Within PBEsol, Na4LiF5 [#139] (remark: doubtful) is found to have a mh* (harmonic average over directions) of 4.114 m_e.
Within PBEsol, Al7P3Sb4 [#160] is found to have a mh* (harmonic average over directions) of 0.263 m_e.